DFT results

Within r²SCAN, Nb8C7 (Fm-3m) is found to have a magnetic moment per atom of 0.00 μ_B/atom.
cesium platinum hydride (Cs4PtH4) (I4/mmm, #139) was studied in r²SCAN+rVV10, where its mean atomic volume equals 27.7 Å3/atom.
Si4CH3Br (P3, #143) was studied in HSE06+D3, where its calculated E_g^dir equals 2.41 eV, its density equals 2.42 g/cc and its decomposition energy ΔE_d (compound minus competing phases) equals 63 meV atom⁻¹.
Within r²SCAN, intermetallic MgZn (P213, #198) is found to have a formation energy from the elements of 0.00 eV/atom. In the lab, MgZn (phase not stated) shows a formation enthalpy of -17.6 kJ/mol.
Pr2O3 (P-4m2) was studied in r²SCAN, where its density equals 5.96 g/cc and its decomposition energy ΔE_d (compound minus competing phases) equals 199 meV atom⁻¹. Experimentally, Pr2O3 (hexagonal, P-3m1) has a density of 6.9 g/cm³ (298 K).
Ba3B6O11F2 (P21, #4) was studied in r²SCAN, where its formation energy from the elements equals -3.04 eV/atom.
Within Boltzmann transport with scattering in proportion to the density of states (r²SCAN's bands fitted to HSE06's, with spin-orbit coupling), Cs2KAu3Sb2 (R-3m) (temperature: 600, bands: hse06, doping: 20) is found to have an n-type Seebeck coefficient S (n = 10²⁰ cm⁻³, T = 600 K, scattering rate ∝ DOS) of -78 μV K⁻¹ and a S (p = 10²⁰ cm⁻³, T = 600 K, τ⁻¹ ∝ DOS) of 264 μV K⁻¹.
Sr2NbO3N (Cmc21, #36) was studied in r²SCAN, where its magnetic moment per atom equals 0.00 μ_B/atom.